Computed values

Stillinger-Weber (force field) gives CdZnSe₂ (P6₃mc) (remark: without LO-TO splitting) a highest phonon wavenumber at q = 0 (without LO–TO splitting) of 318 cm⁻¹.

MEAM (force field) gives MnCo₄Ni₃ (P4̄m2) (remark: without LO-TO splitting) a highest phonon wavenumber at q = 0 (without LO–TO splitting) of 304 cm⁻¹.

SevenNet-l3i5 (machine-learned potential) gives Fe₂Pt₃Co₃ (P4mm) (remark: without LO-TO splitting) a highest phonon wavenumber at q = 0 (without LO–TO splitting) of 256 cm⁻¹.

r2SCAN gives rock-salt TaC (Fm-3m) (remark: without LO-TO splitting) a highest phonon wavenumber at q = 0 (without LO–TO splitting) of 525 cm⁻¹.

PET-OMAD-S (machine-learned potential) predicts that In₃SbAs₂ (P3m1) (remark: without LO-TO splitting) has a highest phonon wavenumber at q = 0 (without LO–TO splitting) of 206 cm⁻¹.

PBEsol predicts that Mg₂SO (P4/mmm) (-1% equibiaxial strain in (001)) (remark: without LO-TO splitting) has a highest phonon wavenumber at q = 0 (without LO–TO splitting) of 470 cm⁻¹.

PET-OMAD-S+D3(BJ) (machine-learned potential) gives In3GaSe4 (P3m1) (remark: without LO-TO splitting) a highest phonon wavenumber at q = 0 (without LO–TO splitting) of 261 cm⁻¹.

PBE gives RhNiAl2 (P4/mmm) (+2.4% uniaxial strain along [001]) (remark: without LO-TO splitting) a highest phonon wavenumber at q = 0 (without LO–TO splitting) of 368 cm⁻¹.

PBEsol gives α-B (remark: without LO-TO splitting) a highest phonon wavenumber at q = 0 (without LO–TO splitting) of 1183 cm⁻¹.

PBE gives BaAl₂HfO₆ (P4/mmm) (at 6 GPa) (remark: without LO-TO splitting) a highest phonon wavenumber at q = 0 (without LO–TO splitting) of 879 cm⁻¹.

BLYP predicts that Na₂CdSn (P6₃/mmc) (remark: without LO-TO splitting) has a highest phonon wavenumber at q = 0 (without LO–TO splitting) of 155 cm⁻¹.

PET-OMAD-S (machine-learned potential) predicts that InAlPAs (P3m1) (remark: without LO-TO splitting) has a highest phonon wavenumber at q = 0 (without LO–TO splitting) of 378 cm⁻¹.

PBE predicts that CsLiCrO4 (F-43m) (-3% biaxial strain in the (111) plane) (remark: without LO-TO splitting) has a highest phonon wavenumber at q = 0 (without LO–TO splitting) of 941 cm⁻¹.

PBE predicts that Ta2SnTiO8 (I-42m) (remark: without LO-TO splitting) has a highest phonon wavenumber at q = 0 (without LO–TO splitting) of 764 cm⁻¹.

LDA gives InGaPAs (R3m) (-0.75% equibiaxial strain in (0001)) (remark: without LO-TO splitting) a highest phonon wavenumber at q = 0 (without LO–TO splitting) of 325 cm⁻¹.

PBE gives Ga₄Sb₃P (P4̄3m) (remark: without LO-TO splitting) a highest phonon wavenumber at q = 0 (without LO–TO splitting) of 289 cm⁻¹.